Calculated properties

a collision-limit estimate on ωB97M(2)//PBE0-D3(BJ) with Lindemann falloff gives the gas-phase reaction HI → H + I (remark: not checked against measurements) a log10 of an upper bound on the rate constant in s⁻¹ at 300 °C, in 100 Pa of N2 of -19.4.